We ran PBE+D3(BJ) on a sheet of Hf2ZrS3Se3 (Cm) (1 layer) and found that its E_f is -1.4 eV atom⁻¹.

We ran PBEsol on a (0001) slab of hexagonal Ru₃Re (P6₃/mmc) (4.3-Å-thick slab) and found that its surface formation energy is 3.0 J/m2.

We ran PBE on Te_{Se} (site 2 of 2) in monoclinic KSbSe₂ (P2/c) (1 out of 16) and found that its substitution energy E_sub is 0.5 eV.

We ran SevenNet-0 (machine-learned potential) on V_{Nb}× (6-fold site) in monoclinic Nb₂Ta₄CN₅ (Pm) (24-atom cell, chemical potentials of the pure elements) and found that its formation energy is 3.2 eV.

We ran PET-MAD-S 1.6 (machine-learned potential) on tetragonal Ag₃ClF₂ (I4/mmm) and found that its atomic volume is 17 Å³ per atom.

When Co4HfZrSi2Ge2 (Amm2) is calculated with MACE-MPA-0 (machine-learned potential), the G_H is 80.35 GPa, the Hill-averaged Young's modulus is 208.5 GPa, the maximum phonon frequency at Γ (simulation cell) is 407.6 1/cm and the alloy formation enthalpy from the Cmmm parent compounds Co₄HfZrSi₄ and Co₄HfZrGe₄ is 0.99 meV atom⁻¹.

When a (010) slab of orthorhombic GaInN₂ (Pmc2₁) (11.7-Å-thick slab) is calculated with PBEsol, the nearest-neighbor distance averaged over all atoms is 1.978 Å, the slab thickness between the outermost nuclei is 9.578 Å and the shortest interatomic distance is 1.932 Å.

When ZrGe2O6 (C222) is calculated with PBE, the E_f is -2.1 eV atom⁻¹.

We ran PBEsol on a (111) slab of vacancy-ordered double perovskite cesium hexachlorotellurate (6.0-Å-thick slab) and found that its E_vac − E_CBM is 3.3 eV.

We ran WC on a (100) slab of tetragonal ZrCo₂Si₂ (I4/mmm) (7.4-Å-thick slab) and found that its vacuum work function is 4.3 eV.

We ran LDA on a freestanding sheet of 2H-vanadium(IV) sulfide (4 layers thick) (remark: doubtful) and found that its cleavage energy E_cl is 0.4 J/m2.

As measured, PtSi (Pnma) has a work function of 4.97 eV. We ran LDA on a (010) slab of MnP-type platinum monosilicide (5.4-Å-thick slab) and found that its vacuum work function is 5.1 eV.